Calculated properties

## amorphous Ta2O5, reaction Ta-O + NH3 → Ta-NH2 + H-O of one molecule with one Ta-O bond, at one 2.02 Å bond picked as typical, with the attacked Ta bonded to 6 O, and the leaving O to 2 Ta at an angle of 167° to the bond, in the product
r²SCAN+rVV10 results
remark: a learned potential made the glass; other bonds change too; the attacked bond doesn't fully break
r(Ta_attacked–O_leaving): 2.24 angstrom
Ta···N separation of the attacked centre and the guest molecule's N: 2.21 angstrom
distance between the attacking molecule's nitrogen and the transferring hydrogen: 3.03 angstrom
distance d(O–H) between the leaving and transferred atoms: 0.98 angstrom